First-principles data

- As$_2$F$_2$O$_6$Ti (No. 147), cell parameters taken from TiP$_2$O$_6$F$_2$: HSE06+D3 computed band gap 5.16 eV
- ordered Cd$_{0.5}$Hg$_{0.5}$BeTe$_2$ (No. 156): r2SCAN meta-GGA (remark: without LO-TO splitting) top optical phonon 479 cm⁻¹
- NiPdSn$_4$ (No. 123): PET-OMat-S (machine-learned potential) elastic constant C44 7.75 GPa, Poisson's ratio (Hill average) 0.436, longitudinal speed of sound in a polycrystal 3.309 km/s, transverse speed of sound in a polycrystal 1.111 km/s, elastic Debye temperature 133.8 K
- ordered W$_{0.25}$Mo$_{0.75}$ (No. 71), cell parameters taken from TiMo$_3$: mBEEF density of states within about 0.2 eV of the Fermi level 0.525 states/eV per atom, mean Fermi velocity 7.507 10⁵ m/s
- Sc2Al3N5 (Imm2): DFT (PBEsol) elastic Debye temperature 653.2 K
- O$_2$PdRh (No. 166), -3% [11-20] uniaxial strain: r2SCAN meta-GGA density of states within about 0.2 eV of the Fermi level 0.143 states/eV per atom, energy relative to the unstrained cell 5.105 meV/atom, uniaxial stress, positive in tension -4.776 GPa
- CaMg$_5$P$_4$ (No. 164): r2SCAN meta-GGA bulk modulus 64 GPa
- Al$_2$BaBi$_2$O$_7$ (No. 155), biaxially strained by -1.5% in the (0001) plane: AM05 volume 17.7 Å³ per atom
- SnSi6C2Ge5 (R3m): MACE-MPA-0 (machine-learned potential) (remark: without LO-TO splitting) top optical phonon 636 cm⁻¹
- AgGaGeSe$_4$ (No. 82): SCAN+rVV10 energy of formation -0.39 eV per atom
- CuHf2As3 (P-4m2): DFT-LDA density of states within about 0.2 eV of the Fermi level 0.392 states/eV per atom
- LaPPt (No. 187): r2SCAN meta-GGA volume 21.2 Å³ per atom
- PtS$_5$SeSn$_2$ (No. 8): HSE06 hybrid DFT (remark: doubtful: it includes the strain energy of another functional's geometry) energy of mixing from Sn2PtSe6 and Sn2PtS6 in the P-31m structure 2.675 meV/atom
- ordered In$_{0.5}$Al$_{0.5}$P$_{0.5}$As$_{0.5}$ (No. 25), cell parameters taken from InGaPAs: HSE06 hybrid DFT computed band gap 1.82 eV
- BiLu$_2$O$_6$Sc (No. 146): r2SCAN meta-GGA lowest optical phonon at the zone centre (negative if imaginary) 99.62 cm⁻¹, mean electronic relative permittivity 4.813, long-wavelength refractive index (mean over directions) 2.194, birefringence (extraordinary less ordinary index) -0.049
- Ca3AlGa2Si2NbO14 (C2), +1% uniaxial strain along [100]: sX-LDA computed smallest direct gap 5.381 eV
- lithium niobite (LiNbO$_2$), -3% [11-20] uniaxial strain: DFT (PBEsol) static permittivity 14.5
- ZrAuGa (F-43m): r2SCAN meta-GGA energy of formation -0.66 eV per atom
- Na$_2$ZnCl$_4$ (sodium tetrachlorozincate) (No. 65): WC volume 24.0 Å³ per atom
- tetragonal Heusler FeRh$_2$Sn: revTPSS (remark: not the ground state) density of states within about 0.4 eV of the Fermi level 0.943 states/eV per atom, largest spin moment on one atom 3.130 μB
- NbRuTi$_2$ (No. 123): r2SCAN meta-GGA density of states within about 0.2 eV of the Fermi level 0.828 states/eV per atom, mean Fermi velocity 3.979 10⁵ m/s, Drude plasma energy (mean over directions) 5.049 eV, Drude plasma energy (in the basal plane) 5.634 eV, Drude plasma energy (along c) 3.606 eV, resistivity times mean free path, ρλ (mean over directions) 9.060 10⁻¹⁶ Ω m²
- AlGa$_2$ (No. 227): r²SCAN+D3(BJ) volume 17.7 Å³ per atom
- Cd2Zn3S2Te3 (R3m), at 0.5 GPa: HSE06 hybrid DFT (remark: without LO-TO splitting) top optical phonon 316 cm⁻¹
- AlInO$_6$W (No. 163), (0001) in-plane biaxial strain of +3%, no out-of-plane cell relaxation: r2SCAN meta-GGA lowest optical phonon at the zone centre (negative if imaginary) 90.55 cm⁻¹, mean electronic relative permittivity 4.728, long-wavelength refractive index (mean over directions) 2.174, birefringence (extraordinary less ordinary index) -0.136